* La-doped wurtzite AlN with La on 33.3% of cation sites, (0001) film at +1% biaxial strain, one quasi-random Al32La16N48 cell, single domain: LDA (remark: not checked against measurements) stiffness matrix element C11 190 GPa, stiffness matrix element C12 108 GPa, stiffness matrix element C13 105 GPa, stiffness matrix element C33 229 GPa, stiffness matrix element C44 42 GPa
* α-AlF3(01-12) at its fivefold site, reaction AlCl* + F* + SiCl4(g) → AlCl2* + SiFCl3(g) at a top Al atom (originally bonded to 5 F), 1.92 nm² cell: RPBE//r2SCAN+rVV10 (remark: not checked against measurements; a state may be metastable) reaction energy of ligand uptake 0.28 eV
* W (110), bare, (cyclopentadienyl)tris(dimethylamido)hafnium adsorbed on a full inhibitor layer of pyridine (bound by pyridine → C5H4N* + ½ H2; 4.7 per nm²), less one molecule per cell,, 1.48 nm² cell: transition-state theory on rev-vdW-DF2//r2SCAN+rVV10 (remark: not checked against measurements; with estimated vibrations) Arrhenius activation energy for molecular desorption (250 °C) 0.85 eV, log10 of the rate constant for non-dissociative desorption in s⁻¹ at 150 °C 9.0, log10 of the rate constant for non-dissociative desorption in s⁻¹ at 250 °C 10.9, log10 of the rate constant for non-dissociative desorption in s⁻¹ at 350 °C 12.2
* amorphous SiO2 surface with OH at an areal density of 4.1 nm⁻², surface Si atom (bonded to 3 O, and to F of the adsorbate; 1.7 Å below the adsorbate-free surface's top heavy atom) beside reacted XeF2 (split into FXe (on O) and F (on Si)), coverage 0.69 per nm²: PBEsol ΔSCF on r2SCAN+rVV10 geometries (remark: its lab check passed, but had no case like this; one small patch, and a learned potential made the glass; the surface is metastable, as it has a lower form; other products may be lower) Si 2p3/2 BE (vs. E_vac of the adsorbate-free surface, one-point calibration to experiment) 109.20 eV, E_B(Si 2p3/2) − E_B(substrate Si 2p3/2) 0.61 eV